Computed values

Crystal & Space group & Functional & Remark & Energy of formation [eV/atom] \\
\hline
Mo1 Re1 S2 Se2 & P3m1, no. 156 & DFT-r2SCAN & doubtful: it includes the strain energy of another functional's geometry & -0.5 \\
InBNAs & P3m1 & DFT (LDA) & - & -0.2 \\
HfPt2SeTe5 & P3m1 & DFT (LDA) & doubtful: it includes the strain energy of another functional's geometry & -0.6 \\
Ag1 Cu5 Pb2 & Amm2, no. 38 & RPBE & doubtful: it includes the strain energy of another functional's geometry & 0.2 \\